Simulation summary

Calculations on dissociative electron attachment to gas-phase SiOCl2 yielding SiCl2⁻ + O with ωB97M-V//ωB97X-D3(BJ) (remark: not checked against measurements) yield a thermochemical threshold at 0 K of 4.27 eV. Calculations on the formation of the SbFBr⁺/F⁻ ion pair in electron collisions with free SbF2Br molecules with PBE0-D3(BJ)//ωB97X-D3(BJ) (remark: not checked against measurements) yield a thermochemical threshold at 0 K of 9.74 eV. Calculations on the gas-phase dissociative electron attachment e⁻ + GaF3(NHMe2) → GaF2(NHMe2) + F⁻ with r²SCAN-D4//ωB97X-D3(BJ) (remark: not checked against measurements) yield a thermochemical threshold at 0 K of 2.31 eV. With r²SCAN-D4//ωB97X-D3(BJ), we obtain for the gas-phase dissociative ionization e⁻ + SiMe3(NHSiMe3) → SiMe3 + NHSiMe3⁺ (rearranged) + 2 e⁻ (remark: not checked against measurements) a thermochemical threshold at 0 K of 10.40 eV. Calculations on the gas-phase dissociative ionization e⁻ + HNEt2 → NHEt + C2H5⁺ + 2 e⁻ (parent molecule: diethylamine) with CCSD(T)//ωB97X-D3(BJ) yield a thermochemical threshold at 0 K of 11.55 eV. With B2GP-PLYP-D3(BJ)//ωB97X-D3(BJ), we obtain for the gas-phase electron-impact dissociative ionization e + CHF2Br → CHF2⁺ + Br + 2e (remark: this method's mean absolute error is over its lab check's limit) a thermochemical threshold at 0 K of 11.55 eV. With B2GP-PLYP-D3(BJ)//ωB97X-D3(BJ), we obtain for electron-impact ion-pair formation from gas-phase SiF2(NH3) producing SiF2⁻ and NH3⁺ (remark: not checked against measurements) a thermochemical threshold at 0 K of 10.42 eV. Calculations on the gas-phase ion-pair formation e⁻ + GaMe2(SiMe3) → GaMe(SiMe3)⁺ + CH3⁻ + e⁻ with ωB97M-V//ωB97X-D3(BJ) (remark: not checked against measurements) yield a thermochemical threshold at 0 K of 8.48 eV. Calculations on the process e⁻ + CF3CF2CH3 → C2F5 + CH3⁻ (dissociative attachment, gas phase) (parent molecule: 1,1,1,2,2-pentafluoropropane) with ωB97M-V//ωB97X-D3(BJ) (remark: not checked against measurements) yield a thermochemical threshold at 0 K of 4.22 eV. With PBE0-D3(BJ)//ωB97X-D3(BJ), we obtain for the gas-phase dissociative electron attachment e⁻ + Zr(NMe2)(OH) → Zr(OH)⁻ + NMe2 (remark: not checked against measurements; a ground state's spin is unsure) a thermochemical threshold at 0 K of 3.17 eV. Calculations on NH2⁻ formation via Al atom loss upon electron attachment to gas-phase Al(NH2) with PBE0-D3(BJ)//ωB97X-D3(BJ) (remark: not checked against measurements) yield a thermochemical threshold at 0 K of 3.67 eV. With CCSD(T)//ωB97X-D3(BJ), we obtain for the electron-induced loss of a singly charged hydrogen cation from gas-phase CF3COOH leaving neutral CF3CO2 and 2 free electrons (parent molecule: trifluoroacetic acid) a thermochemical threshold at 0 K of 18.42 eV. With r²SCAN-D4//ωB97X-D3(BJ), we obtain for the gas-phase ion-pair formation e⁻ + Zr(SiH3)(OMe)3 → Zr(SiH3)(OMe)2⁺ + OCH3⁻ + e⁻ (remark: not checked against measurements) a thermochemical threshold at 0 K of 9.60 eV. Calculations on the gas-phase dissociative ionization e⁻ + SiMe3(OAc) → SiMe2(OAc) + CH3⁺ + 2 e⁻ with PBE0-D3(BJ)//ωB97X-D3(BJ) (remark: not checked against measurements) yield a thermochemical threshold at 0 K of 13.80 eV. Calculations on the gas-phase dissociative ionization e⁻ + TiPhCl3 → TiCl3⁺ + Ph + 2 e⁻ with PBE0-D3(BJ)//ωB97X-D3(BJ) (remark: not checked against measurements) yield a thermochemical threshold at 0 K of 11.55 eV. With CCSD(T)//ωB97X-D3(BJ), we obtain for the gas-phase electron-impact dissociative ionization e + SiF4(NH3) → SiF3(NH3)⁺ + F + 2e (remark: not checked against measurements) a thermochemical threshold at 0 K of 12.35 eV.